CH3Cl (space group No. 36) / BSE on r²SCAN / Bethe-Salpeter exciton binding energy Eb of the first Cl 1s absorption peak: 5.2 eV